Simulation summary

LAK on r2SCAN geometries run on amorphous InGaZnO_x (In/Ga/Zn molar ratio 1/3/6), Zn atom (bonded to 5 O; 3.68 Å from the defect) at an O vacancy holding one H (charge +1; as H on metal; the missing O was bonded to 1 Ga and 2 Zn; nearest metals Zn at 1.8 Å, Ga at 1.8 Å, Ga at 2.8 Å, Zn at 2.9 Å and Zn at 3.4 Å) (remark: such values missed their lab check; a learned potential made the glass) finished: C_Q (e²qQ/h) of ⁶⁷Zn = 18.1 MHz
DD-PBE0 on HSE06 geometries run on monoclinic hafnium oxide, Lu-W pair (Lu(Hf)–W(Hf)), charge -1, spin 1, about C1 symmetry, nucleus: W with 7 O at 1.99 to 2.19 Å, part of the defect and with the most spin (remark: transition-metal guests' couplings missed their lab check; the orbital term is left out, and may be large; the isotropic part lacks core polarization) finished: anisotropic ¹⁸³W hyperfine coupling constant b (A∥ = a + 2b) = 10.1 MHz
optB86b-vdW on r2SCAN geometries run on trinickel silicide [No. 221], substitutional Cr on the Si site, chemical potentials bounded by the elemental phases or spontaneous vacancy formation, competing compounds not considered (remark: not checked against measurements) finished: Cr impurity formation energy in the Ni-rich limit, referenced to bulk Cr = 0.32 eV, Cr impurity formation energy in the Si-rich limit, referenced to bulk Cr = 2.12 eV
DFT-LDA run on perovskite phase of LaLuO3, (111) film at 0% biaxial strain, space group Pnma, pseudocubic axes a ≤ b ≤ c, single domain at 0 K and fixed strain (remark: not checked against measurements) finished: relative permittivity normal to the film between −1 and +1 MV/cm = 30.7, P_ind normal to the film (E = 1 MV/cm) = 2.63 μC/cm2, stored energy density at an out-of-plane field of 1 MV/cm = 1.32 J/cm³
HSE06 hybrid DFT run on Si vacancy near the Si3N4/Si(001) interface, 1.2 Å into the Si from interface 1, at a site bonded to 2 N + 2 Si (remark: one site in one model; one charge is only metastable; the defect moves or rebonds away from this site; includes a wider rearrangement of the stack; its rebonding leaves an atom further out short of a bond; this method missed its lab check) finished: (-1/-2) charge transition level above the Si VBM = 1.56 eV, trap depth below the Si conduction band, -1/-2 transition = -0.44 eV, -1/-2 CTL referenced to the VBM of amorphous Si3N4 = 3.08 eV, trap level (-1/-2) below E_C of a-Si3N4 = 1.37 eV
r2SCAN on r2SCAN+rVV10 geometries run on isolated slab with 6 metal-atom layers built from bulk antipolar Pbca Hf0.5Zr0.5O2 in the (100) orientation, top and bottom each with 1 replacement(s) of one O by 2 F per 27 Å² cell, alternating atomic layers of Hf and Zr, (hkl) in the 10.0 × 5.2 × 5.1 Å setting (remark: not checked against measurements; the bare film is only metastable) finished: reaction energy relative to the bare film per O replaced by 2 F, consuming HF and releasing H2O (negative if favorable) = -2.667 eV
r2SCAN meta-GGA run on amorphous InGaZnO_x (In/Ga/Zn molar ratio 1/4/1), Ga atom (neighbours O at 1.84, 1.87 and 1.93 Å; H at 1.58 Å; nearest metal In at 3.05 Å; 1.58 Å from the defect) at an O vacancy holding one H (charge +1; as H on metal; the missing O was bonded to 1 In, 2 Ga and 1 Zn; nearest metals Ga at 1.8 Å, In at 2.3 Å, Ga at 2.8 Å, Zn at 2.9 Å and Zn at 3.2 Å) (remark: such values missed their lab check; a learned potential made the glass) finished: C_Q (e²qQ/h) of ⁷¹Ga = -17.5 MHz, electric field gradient asymmetry parameter = 0.86
HSE06 hybrid DFT run on α-alumina, substitutional Bi on the Al site, charge -1, spin 1/2, about C3 symmetry, nucleus: Al with 6 O at 1.88 to 1.99 Å, 3.2 Å from the atom with the most spin (remark: the isotropic part lacks core polarization) finished: a_iso(²⁷Al) = 0.45 MHz, b(²⁷Al) = (A_∥ − A_iso)/2 = 2.15 MHz
DD-PBE0 on HSE06 geometries run on wurtzite aluminum nitride, B-N pair (B(Al)–N(i)), charge +2, spin 1/2, about Cs symmetry, nucleus: Al with 4 N at 1.85 to 1.90 Å, 2.6 Å from the atom with the most spin finished: ²⁷Al C_Q = 7.41 MHz, net unpaired spin inside the atomic Voronoi polyhedron = 0.004 electrons
RPBE run on H adatom on Ru(10-10) (remark: not checked against measurements; the program warned about an electronic state; the slab's magnetism may be an artefact) finished: energy of adsorption from the free atom (negative for stable adsorption) = -2.699 eV
r2SCAN with half a core hole run on amorphous GaZnO_x (Ga/Zn = 5/1), O atom (neighbours Ga at 1.77 Å (which has 4 O), Ga at 1.79 Å (4 O); 2.09 Å from the defect) at an O vacancy (charge +2; the missing O was bonded to 3 Ga; nearest metals Ga at 1.6 Å, Ga at 2.2 Å, Ga at 2.6 Å, Ga at 3.3 Å and Ga at 3.4 Å) (remark: such values missed their lab check; a learned potential made the glass; includes a lasting rearrangement of the glass) finished: O K-edge XANES onset shift (same atom, with defect minus without) = -1.02 eV, O K-edge XAS spectral centroid relative to that of the same atom in the absence of the defect = -0.36 eV
ωB97M-V/SMD//B3LYP-D4 with 12 explicit outer waters run on formation of [Pd(C2O4)2]²⁻ from [Pd(C2O4)(H2O)2] and C2O4²⁻ with release of 2 H2O in aqueous solution, ligand, in any protonation state: oxalate (remark: this method missed its lab check; the method's mean absolute error on like measurements is 2.5 log units) finished: log stability constant (log₁₀ K) at 25 °C = 4.8, standard Gibbs free energy of reaction at 25 °C = -27.2 kJ/mol